We ran transition-state theory on r2SCAN+rVV10 on the reaction O-H* + HfCl4 → O-HfCl3* + HCl at a full inhibitor layer of CF3C2H4SH (bound by CF3C2H4SH + OH* → C3H4SF3* + H2O; 3.3 per nm²), less one molecule per cell, on a-HfO$_2$ with a surface OH coverage of 6.7 per nm² (1.19 nm² cell, gas at 10 Pa) (remark: not checked against measurements; one patch of a glass that a learned potential made; with estimated vibrations) and found that its log10 of the net rate per site in s⁻¹, ignoring competing reactions (150 °C) is 2.5, its log10 of the net rate per site in s⁻¹, ignoring competing reactions (250 °C) is 4.0 and its log10 of the net rate per site in s⁻¹, ignoring competing reactions (350 °C) is 4.1.